Computed values

* β-Si₃N₄ in P6₃/m, rhodium interstitial defect (Rhᵢ), net spin 1 μB at charge -2 and 0 μB at charge -3: r2SCAN meta-GGA (remark: one charge is never the lowest (negative U); the same atoms are lower as another defect; such values missed their lab check) relaxation energy in charge state -2, from the equilibrium geometry of charge state -3 0.87 eV, Huang–Rhys factor S for relaxation in charge state -2 from the geometry of charge state -3 19, effective mode energy in charge state -2, one-dimensional -2/-3 configuration coordinate 38 meV, relaxation energy in charge state -3, from the equilibrium geometry of charge state -2 1.25 eV, Huang–Rhys factor S for relaxation in charge state -3 from the geometry of charge state -2 18, effective mode energy in charge state -3, one-dimensional -2/-3 configuration coordinate 62 meV
* OH-terminated amorphous InGaZnO₄ (6.9 OH/nm²), reaction O-H* + O-AlEt2* → (O)2AlEt* + C2H6 (later ligand exchange; following O-H* + AlEt3 → O-AlEt2* + C2H6; the grafted Al is bonded to one O and one OH of the surface), 1.16 nm² cell: r2SCAN+rVV10 (remark: not checked against measurements; one patch of a glass that a learned potential made) E_rxn to the isolated products, best site sampled -0.54 eV
* the gas-phase ion-pair formation e⁻ + H2O → OH⁻ + H⁺ + e⁻: B2GP-PLYP-D3(BJ)//ωB97X-D3(BJ) (remark: not checked against measurements) thermodynamic threshold energy at 0 K 16.76 eV
* amorphous Si₂N₂O network, reaction Si-N + H2O → Si-OH + H-N of one molecule with one Si-N bond, lowest found in a search over such bonds: r2SCAN+rVV10 (remark: this method missed its lab check on reaction energies; a learned potential made the glass) product-state energy with the free molecule plus empty glass as the zero of energy (negative = more stable) -1.98 eV
* pyrite-type OsO₂, r2SCAN structure: r2SCAN + Boltzmann transport with a constant relaxation time (remark: this method missed its lab check on Hall coefficients for a constant mean free path) ordinary RH (295 K, B → 0) 2.26 ×10⁻¹⁰ m³/C
* a 6-atom Zn cluster on W(110), lowest flat-lying form: r2SCAN+rVV10 shortest Zn-Zn internuclear distance in the cluster 2.62 Å, d_min to surface W 2.55 Å, Q_Bader of the cluster -0.49 e, net spin magnetization of the cluster by Hirshfeld partitioning 0.0 μ_B, E_adh (vs. isolated cluster at its as-adsorbed geometry, positive if bound) 12.00 eV
* gas-phase ligand-exchange reaction AlCl₃ + SiH₃N(CH₃)₂ → Al(N(CH₃)₂)Cl₂ + SiH₃Cl: collision-limit rate theory on ωB97M-V//ωB97X-D3(BJ) (remark: not checked against measurements; no saddle was found, and the real rate may be far lower; the pair may be trapped as a complex) upper limit to log₁₀ k at 100 °C (high-pressure limit, k in cm³ molecule⁻¹ s⁻¹) -11.6, upper limit to log₁₀ k at 200 °C (high-pressure limit, k in cm³ molecule⁻¹ s⁻¹) -11.2, upper limit to log₁₀ k at 300 °C (high-pressure limit, k in cm³ molecule⁻¹ s⁻¹) -11.0, upper limit to log₁₀ k at 400 °C (high-pressure limit, k in cm³ molecule⁻¹ s⁻¹) -10.8
* amorphous Al₂O₃/amorphous InGa₃Zn₂O₈ heterostructure, Zn atom (bonded to 3 O at 1.87 to 1.98 Å; 3.3 Å into the amorphous InGa3Zn2O8 from the interface) in a stack: PBEsol ΔSCF on HSE06 geometries (remark: atoms' shifts narrowly missed their lab check; one small model of the interface) Zn 2p XPS peak shift towards higher binding energy from the average position inside the amorphous InGa₃Zn₂O₈ 0.00 eV, initial-state contribution to the Zn 2p core-level shift relative to the mean line inside the amorphous InGa₃Zn₂O₈ 0.20 eV, final-state part of the Zn 2p CLS (vs. a-InGa₃Zn₂O₈ interior mean) -0.20 eV
* gaseous ScCl3(SMe2), name: trichloro(dimethyl sulfide)scandium: ωB97X-D3(BJ) zero point energy (ZPE) 2.234 eV
* reactant complex of the gas-phase reaction Al(CH3CH(CH3)O)(CH3)2 + SiH(OSiH3)3 → AlH(CH3CH(CH3)O)(CH3) + Si(CH3)(OSiH3)3, singlet; second reactant: a molecular model of a hydride; surface modeled: silica: PW6B95-D3(BJ)//ωB97X-D3(BJ) (remark: not checked against measurements) 298 K enthalpy referenced to the isolated reactants -100.5 kJ mol⁻¹
* MeCHO adsorbed on TiN(111), with a full layer of O in the places of the next N, and H on one O in three, coverage 1.08 per nm², intact: r2SCAN+rVV10 (remark: not checked against measurements; an idealized termination) E_ads (negative for stable adsorption) -0.63 eV
* F in place of one Ti atom 2.8 Å below the Si/Ti-terminated C54-TiSi2(131) surface, axes a < b < c, F relaxes off the site: RPBE on rescaled rev-vdW-DF2 geometries (remark: the same calculation in rev-vdW-DF2 missed its lab check on pure metals; a host atom moved far off its site) substitution energy of F for Ti (F referenced to gas-phase HF minus ½ H₂, Ti to solid Ti) 4.16 eV
* c-[C(CHC)CCHCHCH]* + O* → c-[C(CHC)CCCHCH]* + OH* on Ru(0001): harmonic transition-state theory on optB88-vdW//rev-vdW-DF2 (remark: the same calculation in rev-vdW-DF2 missed its lab check on barriers) log10 of the forward rate constant in site⁻¹ s⁻¹ at 200 °C and unit coverages -4.5, log10 of the forward rate constant in site⁻¹ s⁻¹ at 300 °C and unit coverages -1.5, log10 of the forward rate constant in site⁻¹ s⁻¹ at 400 °C and unit coverages 0.7, log10 of the site-normalized backward rate constant in s⁻¹ at unit coverages, 300 °C 5.4
* ZrMoSi in Pnma, r2SCAN structure, axes b < a < c: LAK + Boltzmann transport with a constant mean free path (remark: the same calculation in r2SCAN missed its lab check; a component's sign depends on the scattering that is assumed) ordinary Hall coefficient R0 at 295 K in a weak field parallel to a (negative for electron-like carriers) 1.98 ×10⁻¹⁰ m³/C, ordinary Hall coefficient for B ∥ b and ωcτ ≪ 1 at 295 K (RH < 0 for electrons) -3.56 ×10⁻¹⁰ m³/C, ordinary Hall resistivity per unit field ρH/B at 295 K for weak B along c (negative for electron-like conduction) 1.93 ×10⁻¹⁰ m³/C, ordinary ⟨RH⟩ (295 K, B → 0, orientation average) 0.119 ×10⁻¹⁰ m³/C
* O at the coincidence interface of Ru(0001) with Ti(0001), one solute atom per 1.01 nm², matched at 16:13 surface cells, rotated by 13.9°, Ti strained by 2.2% and 2.2%: GGA-PBEsol (remark: the same calculation in r2SCAN missed its lab check; an idealized interface, with no sites tried inside the Ti; a lower structure may exist; the conductor would break within itself first) free-surface minus interface segregation energy per solute atom (Rice-Wang, negative = embrittling), with the solute on the Ru fracture surface 1.51 eV
* non-crystalline In–Ga–Zn oxide with [In]:[Ga]:[Zn] = 3:1:1, O atom (neighbours Ga at 1.88 Å (which has 4 O), Zn at 2.17 Å (4 O), In at 2.20 Å (6 O), In at 2.23 Å (5 O); 2.69 Å from the defect) at an O vacancy (charge +2; the missing O was bonded to 3 In and 1 Ga; nearest metals Ga at 2.1 Å, In at 2.5 Å, In at 2.5 Å, In at 2.7 Å and In at 3.3 Å): r2SCAN with a full core hole (remark: such values missed their lab check; a learned potential made the glass) shift in the O K-edge absorption threshold with respect to the same atom without the defect -0.43 eV, O K-edge NEXAFS centroid shift referenced to the same atom without the defect -0.06 eV
* alpha-Ga₂O₃, yttrium substitutional on gallium (Y_Ga), neutral, 1e20 defects/cm³: HSE06 (partly with r2SCAN force constants) + T-matrix and Boltzmann transport (remark: the same calculation in r2SCAN missed its lab check) average mass-only phonon-defect scattering rate at 1.5 THz 0.021 ns⁻¹, average mass-only phonon-defect scattering rate at 2 THz 0.078 ns⁻¹, average mass-only phonon-defect scattering rate at 3 THz 0.73 ns⁻¹, average mass-only phonon-defect scattering rate at 4 THz 5.2 ns⁻¹, average mass-only phonon-defect scattering rate at 6 THz 5.6 ns⁻¹, average mass-only phonon-defect scattering rate at 8 THz 6.5 ns⁻¹
* free-standing (100) slab of antipolar orthorhombic (Pbca) ZrO₂ with 4 cation layers, indexed on a 10.1 × 5.3 × 5.1 Å cell, bare: HSE06 on r2SCAN+rVV10 geometries (remark: this method missed its lab check; the k-mesh can miss a band edge) ionization energy (IE) from the bulk VBM to the mean vacuum level of the two faces 8.51 eV
* ZnSe in F4̄3m, (110) APB, after sliding sideways from the ideal structure, with 2×10²⁰ free electrons per cm³: r2SCAN meta-GGA (remark: not checked against measurements) fault energy per unit area 1882 mJ/m²
* polar o-Hf₀.₅Zr₀.₅O₂ with 6.25% of the cations replaced by Y and 1.56% of the O sites left vacant as compensation, (001) film at -2% biaxial strain, one quasi-random Hf15Zr15Y2O63 cell, single domain, axis 1 the long one and 3 along the polarization as counted from fluorite: GGA-PBEsol (remark: not checked against measurements) stiffness matrix element C11 419 GPa, stiffness matrix element C22 379 GPa, stiffness matrix element C33 400 GPa, stiffness matrix element C23 145 GPa, stiffness matrix element C13 140 GPa, stiffness matrix element C12 193 GPa
* elementary step CH₃CC* → CH₂CC* + H* on the Si-terminated (011) surface of PtSi (axes b < a < c): optB88-vdW//rev-vdW-DF2 (remark: the same calculation in rev-vdW-DF2 missed its lab check) forward barrier Ea,fwd, referenced to the adsorbed reactant 1.25 eV
* Tm-substituted m-phase Hf₀.₅Zr₀.₅O₂ (P21/c) with a Tm cation fraction of 18.8% and a compensating O-vacancy fraction of 4.69%, stress-free, one quasi-random Hf13Zr13Tm6O61 cell: DFT-LDA (remark: not checked against measurements) minimum pseudocubic lattice parameter 5.132 Å, intermediate-length cell edge in the pseudocubic setting 5.164 Å, pseudocubic long-axis length 5.267 Å
* rutile TiO2 with 2 Al for Ti and 1 O vacancy in 16 formula units, lowest arrangement found, (100) film clamped to the lattice of RuO2, space group P1, the ideal rutile cell's axes, single domain at 0 K and fixed strain: DFT-LDA (remark: the same calculation in r2SCAN+rVV10 missed its lab check; the rutile cell can't hold a distortion that may lower it; the cell is polar, so this may be a frozen ferroelectric's response; undoped rutile TiO2 comes out much too soft) large-signal out-of-plane permittivity over ±1 MV/cm 69.3, induced out-of-plane polarisation at a field of 1 MV/cm, in the stiffer sense 5.90 μC/cm2, stored energy density at an out-of-plane field of 1 MV/cm in the stiffer direction 2.89 J/cm³
* gaseous tetrakis(ethylmethylamido)zirconium (Zr(NEtMe)4), Zr atom (bonded to 4 N), isolated molecule: RPBE ΔSCF on r2SCAN+rVV10 geometries (remark: its lab check passed, but lacked some of these elements; its calibration, in a metal, may not carry over; less sure for a transition metal in a compound) vacuum-referenced Zr 3d5/2 core-level binding energy calibrated against one experimental peak 184.95 eV